{"compound": "triclinic W2Mo2Ni", "space_group": "P1, triclinic", "system": "+0.75% (001) biaxial strain", "method": "r2SCAN meta-GGA", "N(E) within ~0.2 eV of EF [states/eV per atom]": 0.935, "strain energy per atom [meV atom⁻¹]": 1.313, "direction-averaged in-plane stress σip (positive for tension) [GPa]": 2.145}
{"compound": "tetragonal Ag2VCl5Br", "space_group": "I4mm, tetragonal", "method": "vdW-DF2", "N(E) within ~0.2 eV of EF [states/eV per atom]": 0.564, "spin polarisation near the Fermi level [%]": 83.15, "max. atomic spin moment ms [μB]": 1.378}
{"compound": "monoclinic La4InSbSe2", "space_group": "P2/m, monoclinic", "method": "DFT-LDA", "N(E) within ~0.2 eV of EF [states/eV per atom]": 0.438}
{"compound": "trigonal MgLaNi2Ga2", "space_group": "P-3m1, trigonal", "system": "+1.6% (0001) biaxial strain", "method": "HSE06 hybrid DFT", "N(E) within ~0.2 eV of EF [states/eV per atom]": 0.430}